With HSE, we obtain for Rb2K5Au3O2 (space group I4/mmm, no. 139) a computed band gap of 1.53 eV.
With HSE, we obtain for Tl2TcCl6 (space group Fm-3m, no. 225) a computed band gap of 2.75 eV.
With r²SCAN, we obtain for Mg3RhGa (space group Pmmn, no. 59) a computed band gap of 0.00 eV.
With r²SCAN, we obtain for SrRh2Sn2 (space group P4/nmm, no. 129) a computed band gap of 0.00 eV.